First-principles data

According to HSE06 hybrid DFT, K2SrPbF8 in P2/m has a calculated band-gap energy of 3.77 eV.
At the r2SCAN meta-GGA level, La2Mg16Sn in R3m shows a N_5d(EF) of La in states/(eV·La atom) of 0.80, a N_4f(EF) of La in states/(eV·La atom) of 0.11, a N_5s(EF) of Sn in states/(eV·Sn atom) of 0.047 and a N_5p(EF) of Sn in states/(eV·Sn atom) of 0.20.
According to r2SCAN meta-GGA, Y6Mg5Bi in Immm has a lightness (L*) of 79, an a* of 2, a b* (CIELAB color) of 1 and a metric chroma C*ab of 2.
According to r2SCAN meta-GGA, Sc3Mn4Ge4 in Immm has a net spin moment of 0.00 Bohr magnetons per atom.
At the r²SCAN shifted to the HSE06 gap level, TlMn(SeO4)2 in C2/m shows an index of refraction at 589 nm along a principal axis tilted 19° from a of 1.82, a refractive index nb at 589 nm of 1.88 and a refractive index at 17° from [001] at a wavelength of 589 nm of 1.91.
At the r2SCAN meta-GGA level, Y2IrAuIn4 in Amm2 shows a N_4d(EF) of Y in states/(eV·Y atom) of 0.57, a N_5d(EF) of Ir in states/(eV·Ir atom) of 0.34, a N_5d(EF) of Au in states/(eV·Au atom) of 0.052, a N_5s(EF) of In in states/(eV·In atom) of 0.024 and a N_5p(EF) of In in states/(eV·In atom) of 0.24.
At the r²SCAN+rVV10 level, Rb3PmSb2Te6 in C2/m shows a mh* (∥ a) of 0.46 m_0, a b-axis hole effective mass of 0.51 m_0 and an effective mass of holes along c* of 39 m_0.
According to r²SCAN+rVV10, Na2AgYBr6 in R3 has a distance to the convex hull of 16 meV atom⁻¹, a cohesion energy of 3.51 eV per atom and a volumetric mass density of 4.11 g/cm3.
At the r2SCAN meta-GGA level, La2Ni3ZnSi4 in P-4m2 shows a real part of the dielectric function at 633 nm of 1.7 and an absorptive part ε2 of the complex permittivity for 633 nm light of 14.
According to r2SCAN meta-GGA, YAu2 in I4/mmm has an Y 4d orbital occupancy per atom of 2.2, an Y 4d-band center vs. EF (occupied states) of -3.02 eV, an Au 5d orbital occupancy per atom of 9.6 and an Au 5d-band center vs. EF (occupied states) of -4.85 eV.
According to r²SCAN+rVV10, Au3Sb2Te2 in P-1 has an ε2^inter(3 eV) of 14 and an ε2^inter(5 eV) of 6.9.
At the r²SCAN+rVV10 level, C5H6N2O2S in P-1 shows a 44 component of the elastic stiffness tensor in Voigt notation of 3.6 GPa, a 55 component of the elastic stiffness tensor in Voigt notation of 8.6 GPa, a 66 component of the elastic stiffness tensor in Voigt notation of 8.2 GPa, a 14 component of the elastic stiffness tensor in Voigt notation of -0.5 GPa, a 15 component of the elastic stiffness tensor in Voigt notation of -0.6 GPa and a 16 component of the elastic stiffness tensor in Voigt notation of 1.4 GPa.
According to r2SCAN meta-GGA, Y3Cu4Si4 in Immm has a real part of the dielectric function at 633 nm of 6.1 and an absorptive part ε2 of the complex permittivity for 633 nm light of 19.
According to r2SCAN meta-GGA, Hf3Mn2Rh in P4/mmm has a ħω_p (intraband, unscreened) of 3.54 eV, a smallest principal value of unscreened ħω_p of 3.06 eV, a lowest plasmon energy of 15.99 eV, an opaque-surface solar absorptance α_sol of 45 %, a luminous transmittance of a 10 nm thick film of 22 % and an energy width ΔE of the hyperbolic window of 0.00 eV.
According to r²SCAN+rVV10, RbAgSnBr4 in P21/m has an average partial charge on rubidium by Bader partitioning of 0.85 e, an average partial charge on silver by Bader partitioning of 0.44 e, an average partial charge on tin by Bader partitioning of 1.19 e and an average partial charge on bromine by Bader partitioning of -0.62 e.
According to r2SCAN meta-GGA, La2Rh3Pt in R-3m has a plasma frequency ωp of 3.42 eV, a √⟨v_F²⟩ of 3.80 ×10⁵ m/s, a product of resistivity and mean free path of 16.9 ×10⁻¹⁶ Ω m², a minimum unscreened plasma frequency of 3.41 eV, an ωp,max of 3.44 eV and a figure of merit ρλ along the optimal transport axis of 16.7 ×10⁻¹⁶ Ω m².